{"formula": "a-InGaZnO₄ (low density, 5.24 g/cc)", "case": "O atom (bonded to 1 In, 1 Ga and 1 Zn; 2.63 Å from the defect) at interstitial H (charge -1; as H on metal; nearest metals Zn at 1.6 Å, Zn at 1.7 Å, Ga at 3.0 Å, In at 3.1 Å and Zn at 3.1 Å)", "xc": "HSE06 on r2SCAN geometries", "remark": "such values missed their lab check; a learned potential made the glass; usually not the lowest form at this charge; includes a lasting rearrangement of the glass", "quadrupole coupling C_Q of ¹⁷O [MHz]": 5.33}
{"formula": "aqueous cleavage of the Al-O bond of [Al(OH)3-OSi(OH)3]⁻ (a cluster model of a silicate of Al) by acid hydrolysis with H3O⁺", "case": "3 further explicit waters, etchant at 1 mol/L, hydrolysis", "xc": "LC-ωPBE-D3(BJ)/SMD//B3LYP-D4", "remark": "this method missed its lab check; the change with temperature is unreliable; the metal has fewer neighbors than in many solids, so may react far more easily than its film; the metal may hold too few waters; ωB97M-V's barriers on metals are below measured ones; forms with a further bridge, which can be much lower, were left out", "log10 of the Eyring rate per bond in s⁻¹ (80 °C, 1 mol/L of etchant)": 6.1, "log10 of the Eyring rate per bond in s⁻¹ (160 °C, 1 mol/L of etchant)": 6.0}
{"formula": "Ru_W–V_S complex in free-standing monolayer 2H-WS₂", "xc": "HSE06", "remark": "such values missed their lab check", "transition level above valence band (+1/0) [eV]": 0.32, "transition level below conduction band (+1/0) [eV]": 2.04, "transition level relative to the vacuum level (+1/0) [eV]": -5.80, "transition level above valence band (0/-1) [eV]": 1.94, "transition level below conduction band (0/-1) [eV]": 0.43, "transition level relative to the vacuum level (0/-1) [eV]": -4.18}
{"formula": "amorphous gallium zinc oxide with an atomic Ga:Zn ratio of 2:1", "case": "Ga atom (neighbours O at 1.91, 1.91, 1.95, 1.98 and 2.04 Å; H at 1.91 Å; nearest metal Ga at 2.79 Å; 1.91 Å from the defect) at interstitial H (charge 0; as H on metal; nearest metals Zn at 1.7 Å, Ga at 1.9 Å, Ga at 2.6 Å, Zn at 2.8 Å and Ga at 3.4 Å)", "xc": "LAK on r2SCAN geometries", "remark": "a learned potential made the glass; the structure isn't a minimum in HSE06; the isotropic part lacks core polarization; this form is never the stable one in HSE06", "isotropic ⁶⁹Ga hyperfine coupling [MHz]": -129, "principal ⁶⁹Ga hyperfine value (smallest in size) [MHz]": -109, "principal ⁶⁹Ga hyperfine value (middle in size) [MHz]": -137, "principal ⁶⁹Ga hyperfine value (largest in size) [MHz]": -140}
{"formula": "amorphous 5:1:3 indium-gallium-zinc oxide", "case": "O atom (neighbours Ga at 1.84 Å (which has 4 O), In at 2.19 Å (6 O), In at 2.28 Å (6 O), Zn at 2.35 Å (5 O); 2.68 Å from the defect) at an O vacancy (charge +2; the missing O was bonded to 2 In and 1 Zn; nearest metals Zn at 2.2 Å, In at 2.3 Å, In at 2.7 Å, Zn at 3.2 Å and In at 3.3 Å)", "xc": "HSE06 on r2SCAN geometries", "remark": "such values missed their lab check; a learned potential made the glass", "quadrupole coupling C_Q of ¹⁷O [MHz]": 3.39, "field-gradient asymmetry η": 0.62}
{"formula": "V_Zr center (V = vanadium) in free-standing monolayer ZrS₂ (1T polytype)", "xc": "r2SCAN+rVV10", "remark": "a lower bound, as the guest's own compounds aren't counted; not checked against measurements", "formation energy when neutral (Zr-rich, with V from bcc V) [eV]": 2.99, "formation energy when neutral (S-rich, with V from bcc V) [eV]": -2.20}
{"formula": "gas-phase dissociative electron attachment e⁻ + Me2O → OCH3⁻ + CH3", "case": "parent molecule: dimethyl ether", "xc": "B2GP-PLYP-D3(BJ)//ωB97X-D3(BJ)", "remark": "not checked against measurements", "thermochemical threshold energy at 0 K [eV]": 1.94}
{"formula": "(0001) face of beta-Si₃N₄ bearing 6.0 chlorine atoms and 6.0 NH groups per square nanometer", "case": "etch step (*N)2(*NH)SiCl + HCl(g) → (*N)2SiCl2···*NH2 (HCl adding across the Si-N back bond (to *NH)), 1.50 nm² cell", "xc": "transition-state theory on HSE06-D3(BJ)//r2SCAN+rVV10", "remark": "r2SCAN+rVV10 missed its lab check on barriers", "log10 of the rate of crossing the barrier in s⁻¹ (from the gas at 1 Torr, per free site, 25 °C)": -30.6, "log10 of the rate of crossing the barrier in s⁻¹ (from the gas at 1 Torr, per free site, 250 °C)": -16.7, "log10 of the rate of crossing the barrier in s⁻¹ (from the gas at 1 Torr, per free site, 600 °C)": -9.2, "log10 of the rate constant of crossing the barrier in s⁻¹ (from the adsorbed state, 25 °C)": -24.5, "log10 of the rate constant of crossing the barrier in s⁻¹ (from the adsorbed state, 250 °C)": -9.6}
{"formula": "clean NiAl(110)", "case": "C atom (bonded to 3 H and N; one of 8 alike) of intact adsorbed Sn(NMe2)4, coverage 1.08 per nm²", "xc": "r2SCAN+rVV10", "remark": "partly dissociated, with a bond stretched by over 18%", "shortest bond length C-H [Å]": 1.09, "longest bond length C-H [Å]": 1.10, "bond length C-N [Å]": 1.47, "height above the adsorbate-free surface's top heavy atom [Å]": 2.7}
{"formula": "gaseous AlBr2I⁺", "case": "doublet, cation of: dibromoiodoaluminium", "xc": "ωB97X-D3(BJ)", "harmonic wavenumber (mode 1 of 6 in ascending order) [cm-1]": 64, "harmonic wavenumber (mode 2 of 6 in ascending order) [cm-1]": 91, "harmonic wavenumber (mode 3 of 6 in ascending order) [cm-1]": 127, "harmonic wavenumber (mode 4 of 6 in ascending order) [cm-1]": 216, "harmonic wavenumber (mode 5 of 6 in ascending order) [cm-1]": 344, "harmonic wavenumber (mode 6 of 6 in ascending order) [cm-1]": 617}
{"formula": "SiO2 on Si(110) (model 2)", "case": "Si atom (bonded to 1 O at 1.64 Å and 3 Si at 2.31 to 2.33 Å; 2.0 Å into the Si from the interface) in a stack", "xc": "r2SCAN ΔSCF on HSE06 geometries", "remark": "atoms' shifts narrowly missed their lab check; one small model of the interface; the frozen core made Si's shifts 12% too large in test molecules", "core-level Si 2p binding-energy shift (relative to the mean line inside the Si) [eV]": 0.68}
{"formula": "OH-terminated amorphous HfO₂ (6.7 OH nm⁻²)", "case": "reaction O-H* + AlMe2(OiPr) → O-AlMe(OiPr)* + CH4 (AlMe2(OiPr) = isopropoxodimethylaluminium), 1.19 nm² cell", "xc": "HSE06-D3(BJ)//r2SCAN+rVV10", "remark": "not checked against measurements; one patch of a glass that a learned potential made", "reaction energy (from the separated reactants to the adsorbed products) [eV]": -3.53, "reaction energy (from the separated reactants to the separated products) [eV]": -3.22, "reaction energy (from the separated reactants to the separated products, with the surface annealed) [eV]": -3.58, "desorption energy of the gaseous product [eV]": 0.31}
{"formula": "gaseous Co(OAc)", "case": "name: (acetato)cobalt", "xc": "binary-encounter-Bethe (BEB) theory on Hartree-Fock orbitals with an ωB97M-V threshold", "remark": "not checked against measurements; Hartree-Fock's electronic state may differ from DFT's", "total electron-impact ionization cross section at 50 eV [Å²]": 8.57, "total electron-impact ionization cross section at 70 eV [Å²]": 9.43, "total electron-impact ionization cross section at 100 eV [Å²]": 9.58, "total electron-impact ionization cross section at 200 eV [Å²]": 8.29, "total electron-impact ionization cross section at 500 eV [Å²]": 5.31, "total electron-impact ionization cross section at 1000 eV [Å²]": 3.36}
{"formula": "sinoite (disilicon dinitride oxide)", "case": "B dopant on a Si site adjacent to a H interstitial defect (B(Si)–Hᵢ), in its lowest form at each charge", "xc": "DD-r2SCAN", "remark": "the supercell may bias an open shell's anisotropy; not checked against measurements", "lowest principal value of the elastic dipole (positive if it expands the crystal) (charge +1, Fermi level at the valence band top) [eV]": -15.2, "middle principal value of the elastic dipole (positive if it expands the crystal) (charge +1, Fermi level at the valence band top) [eV]": -10.1, "highest principal value of the elastic dipole (positive if it expands the crystal) (charge +1, Fermi level at the valence band top) [eV]": -8.3}
{"formula": "Cu_i in a-SiCN:H ([H] = 39 at.%)", "case": "charge +1, mean over cells", "xc": "HSE06 on r2SCAN geometries", "remark": "not checked against measurements; the glass is a bond-switching model", "barrier to migrate 10 Å from its lowest site [eV]": 1.34}
{"formula": "tantalum trialuminide (Al₃Ta)", "sg": "#139", "case": "off-center substitutional Cl at the Al site, the 4d Al site, D022 structure", "xc": "r2SCAN", "remark": "not checked against measurements", "formation energy relative to that of Cl's most stable site (extreme Al-rich limit, where a native defect costs no energy) [eV]": 3.22, "formation energy relative to that of Cl's most stable site (extreme Ta-rich limit, where a native defect costs no energy) [eV]": 0.24, "formation energy relative to that of Cl's most stable site (chemical potentials midway between their two extremes) [eV]": 1.57}